When Al4Te3S [Pm-3m, no. 221] is calculated with MS2 (remark: doubtful: it includes the strain energy of another functional's geometry), the energy of mixing from AlTe and AlS in the Fm-3m structure is 48.27 meV/atom.